Computed values

V replacing a host Nb atom at the 180° domain wall lying in the (11-20) plane of ferroelectric LiNbO3 (R3c) (Y-type wall, q = 0, defect at (0.5, 0.5, 0.5) in the rhombohedral cell of the paraelectric parent, 82 Å² of wall per defect) was studied in HSE06 on r2SCAN+rVV10 geometries (remark: not checked against measurements), where its E_b to the domain wall (positive if attractive) equals 0.009 eV and its absolute difference in defect energy between the two domains equals 0.000 eV.

Within r2SCAN on r2SCAN+rVV10 geometries, Si dopant on the Al sublattice at the (10-10)-plane 180° domain wall in wurtzite AlN (zigzag inversion domain boundary IDB*, -2% biaxial strain in the basal plane, charge state +1, one defect per 92 Å² of wall area) (remark: not checked against measurements; uncorrected for its images' field, which can attract the wall) is found to have an E_b to the domain wall (positive if attractive) of 0.110 eV and an absolute difference in defect energy between the two domains of 0.000 eV.

Within HSE06 on r2SCAN+rVV10 geometries, B dopant on the Al sublattice at the (21-30)-plane 180° domain wall in wurtzite AlN (kinked IDB* (one kink per 2½ cells) advancing by kink motion, +4% biaxial strain in the plane normal to the polar axis, defect charge 0, wall area per defect 83 Å²) (remark: not checked against measurements) is found to have an E_b to the domain wall (positive if attractive) of 0.214 eV and an absolute difference in defect energy between the two domains of 0.000 eV.

Within PBEsol on r2SCAN+rVV10 geometries, Al(Hf) substitutional point defect at the 180° domain wall with (010) wall plane in FE orthorhombic Pca2_1 HfO2 (defect of charge -1 at (0, 0, 0) in paraelectric parent coordinates, one per 53 Å² of wall, tetragonal pattern unreversed, polar layers unshifted) (remark: not checked against measurements; the wall slides freely from some places; uncorrected for its images' field, which can attract the wall) is found to have an E_b to the domain wall (positive if attractive) of 0.290 eV.

Sr_Pb substitutional defect at the 180° DW on (100) in tetragonal PbTiO3 (a and b constrained to SrTiO3 substrate values, total defect charge q = 0, defect at x, y, z = (0, 0, 0) in the non-polar parent phase cell, one per 65 Å² of wall area) was studied in LDA on r2SCAN+rVV10 geometries (remark: not checked against measurements), where its E_b to the domain wall (positive if attractive) equals 0.105 eV and its absolute difference in defect energy between the two domains equals 0.001 eV.

Ta in place of Hf paired with N in place of O at the 180° domain wall on (010) in polar orthorhombic (Pca21) HfO2 (opposite sign of tetragonal distortion in the two domains, no polar-layer offset, local Pbca structure, defect of charge 0 at fractional coordinates (0, 0, 0) and (0.25, -0.25, 0.25) of the paraelectric parent, 3-coordinated oxygen site, wall area 53 Å² per defect) was studied in HSE06 on r2SCAN+rVV10 geometries (remark: not checked against measurements), where its E_b to the domain wall (positive if attractive) equals 0.092 eV and its absolute difference in defect energy between the two domains equals 0.000 eV.

Fe_Ti substitutional defect at the 180° DW on (100) in tetragonal PbTiO3 (a and b constrained to SrTiO3 substrate values, total defect charge q = -1, defect at x, y, z = (0.5, 0.5, 0.5) in the non-polar parent phase cell, one per 65 Å² of wall area) was studied in r2SCAN on r2SCAN+rVV10 geometries (remark: not checked against measurements; uncorrected for its images' field, which can attract the wall), where its E_b to the domain wall (positive if attractive) equals 0.063 eV and its absolute difference in defect energy between the two domains equals 0.001 eV.

S dopant on the N sublattice at the (10-10)-plane 180° domain wall in wurtzite AlN (inversion domain boundary of zigzag IDB* type, charge state +1, wall area per defect 93 Å²) was studied in LDA on r2SCAN+rVV10 geometries (remark: not checked against measurements; a deeper place may be missing; uncorrected for its images' field, which can attract the wall), where its E_b to the domain wall (positive if attractive) equals 0.072 eV.